Simulation summary

r2SCAN meta-GGA run on ReFeAs (P-62m) finished: density of states N(E) averaged over approximately E_F ± 0.2 eV = 0.555 states/eV per atom, electron spin polarization in an energy window around E_F = -16.73 %, largest local magnetic moment (spin contribution) = 1.303 μ_B